{"formula": "the aqueous cleavage of the Ge-Si bond of Ge(SiH3)F2-SiH3 (a cluster model of SiGe) by HF2⁻", "case": "3 further explicit waters, etchant at 1 mol/L, associative path", "xc": "ωB97M-V/C-PCM//B3LYP-D4", "remark": "this method missed its lab check; in ωB97M-V/SMD it lies below a neighboring minimum, so is no barrier from that side", "free energy of TS5 (2 H transfers) relative to isolated reactants at 25 °C [kJ mol⁻¹]": 130.7}
{"formula": "monoclinic HfO2", "case": "Si–Sc complex (Si_Hf–Sc_Hf), charge -1, C1 symmetry, local vibrational mode: the highest of 2, mainly a stretch of O-Si", "xc": "HSE06 at r²SCAN's lattice", "remark": "its lab check passed, but had no case like this", "harmonic vibrational wavenumber [cm⁻¹]": 966}
{"formula": "amorphous form of InGaZnO4", "case": "O atom (of a hydroxyl; neighbours Zn at 1.93 Å (which has 4 O), In at 2.08 Å (6 O); H at 0.986 Å; 0.99 Å from the defect) at interstitial H (charge +1; as a hydroxyl; nearest metals Zn at 2.5 Å, In at 2.6 Å, Ga at 3.0 Å, In at 3.0 Å and In at 3.2 Å), spectral broadening 1 eV, measured ZnO peak used as the energy calibration standard", "xc": "LAK with a full core hole on r²SCAN geometries", "remark": "not checked against measurements; a learned potential made the glass; includes a lasting rearrangement of the glass", "X-ray absorption cross section at the single peak of the oxygen K edge [Mb]": 1.41}
{"formula": "Ta", "sg": "Im-3m", "xc": "RPBE", "energy of cohesion [eV/atom]": 7.48, "lab value": "cohesive energy = 187 kcal/mol (bcc, heat of sublimation)"}